At the ωB97M-V//ωB97X-D3(BJ) level, gaseous GeH2I (name: iodogermyl radical) shows a Ge 4p contribution to the orbital from which the electron is removed in vertical ionisation of 54 %, an I 5p contribution to the orbital from which the electron is removed in vertical ionisation of 23 %, a Ge 4s contribution to the orbital from which the electron is removed in vertical ionisation of 11 %, a H 1s contribution to the orbital from which the electron is removed in vertical ionisation of 9 % and an RMS radius of the orbital vacated by vertical ionization of 1.9 angstrom.
At the ωB97M-V//ωB97X-D3(BJ) level, gaseous GeH2Me (name: dihydrido(methyl)germanium) shows a Ge 4p contribution to the orbital from which the electron is removed in vertical ionisation of 73 %, a Ge 4s contribution to the orbital from which the electron is removed in vertical ionisation of 10 %, a H 1s contribution to the orbital from which the electron is removed in vertical ionisation of 9 %, a C 2p contribution to the orbital from which the electron is removed in vertical ionisation of 4 % and an RMS radius of the orbital vacated by vertical ionization of 1.6 angstrom.
At the ωB97M-V//ωB97X-D3(BJ) level, gaseous Ge2H6 (name: digermane) shows a Ge 4p contribution to the orbital from which the electron is removed in vertical ionisation of 70 %, a H 1s contribution to the orbital from which the electron is removed in vertical ionisation of 24 %, a share of the vertical-ionization hole orbital not accounted for by the isolated atoms' occupied shells of 5 % and an RMS radius of the orbital vacated by vertical ionization of 1.9 angstrom.
According to ωB97M-V//ωB97X-D3(BJ), gaseous GeH2Ph (name: dihydrido(phenyl)germanium) has a Ge 4p contribution to the orbital from which the electron is removed in vertical ionisation of 64 %, a C 2p contribution to the orbital from which the electron is removed in vertical ionisation of 18 %, a Ge 4s contribution to the orbital from which the electron is removed in vertical ionisation of 8 %, a H 1s contribution to the orbital from which the electron is removed in vertical ionisation of 6 % and an RMS radius of the orbital vacated by vertical ionization of 2.1 angstrom.